{"formula": "HCOOH* → HCOO* + H* on Mo(110) precovered with 6.2 O/nm²", "case": "simulation cell of 1.12 nm² in the surface plane", "xc": "r2SCAN+rVV10//rev-vdW-DF2", "remark": "the same calculation in rev-vdW-DF2 missed its lab check on clean surfaces' barriers; the barrier may be too high, as the path starts above the reactants' lowest state; any barrier to entering the layer is left out", "energy of the activated complex relative to the reactant in the gas phase [eV]": -0.84}
{"formula": "dissociation of adsorbed BH3 to adsorbed BH2 and H on Rh(111) with 1.3 preadsorbed acetylacetonate ligands per nm²", "case": "1.57 nm² cell, acac: acetylacetonate", "xc": "RPBE//rev-vdW-DF2", "remark": "any barrier to entering the layer is left out", "energy of the activated complex relative to the reactant in the gas phase [eV]": -1.94}
{"formula": "HI(ads) → H(ads) + I(ads) on Ru(0001) with 5.9 I atoms per nm² preadsorbed", "case": "simulation cell of 1.02 nm² in the surface plane", "xc": "RPBE//rev-vdW-DF2", "remark": "any barrier to entering the layer is left out; the saddle is mainly another motion than the bond's breaking", "energy of the activated complex relative to the reactant in the gas phase [eV]": 0.38}
{"formula": "SiH3Br* → SiH2Br* + H* on the Si-terminated C54-TiSi2(111) surface", "xc": "rev-vdW-DF2", "remark": "this method missed its lab check; the saddle is mainly another motion than the bond's breaking", "energy of the activated complex relative to the reactant in the gas phase [eV]": -0.29}
{"formula": "reaction N2H4* → 2 NH2* on Ir(111) precovered with 1.2 (MeCp) per nm²", "case": "simulation cell of 1.61 nm² in the surface plane", "xc": "RPBE//rev-vdW-DF2", "remark": "any barrier to entering the layer is left out", "energy of the activated complex relative to the reactant in the gas phase [eV]": -0.20}
{"formula": "reaction Cu(hfac)2* → Cu(CF3C(O)CC(CF3)O)(hfac)* + H* on Al-terminated θ-CuAl2(001) precovered with 15.9 Al per nm²", "case": "1.83 nm² cell, hfac: hexafluoroacetylacetonate", "xc": "r2SCAN+rVV10//rev-vdW-DF2", "remark": "the same calculation in rev-vdW-DF2 missed its lab check on clean surfaces' barriers; only an estimate, as no saddle converged", "energy of the activated complex relative to the reactant in the gas phase [eV]": -2.31}
{"formula": "reaction Ir(acac)3* → Ir(acac)2* + acac* on Si-terminated IrSi(011) (axes b < a < c)", "case": "acac: acetylacetonate", "xc": "RPBE//rev-vdW-DF2", "remark": "DFT didn't follow the whole path", "energy of the activated complex relative to the reactant in the gas phase [eV]": 2.14}
{"formula": "Si2H6(ads) → SiH3SiH2(ads) + H(ads) on MoSi2(112) (tetragonal, Si termination, Mo precoverage 19.4 nm⁻²)", "case": "simulation cell of 1.24 nm² in the surface plane", "xc": "RPBE//rev-vdW-DF2", "remark": "the surface itself rearranges; the layer rearranges into a lower form than its reference; only an estimate, as no saddle converged", "energy of the activated complex relative to the reactant in the gas phase [eV]": -2.65}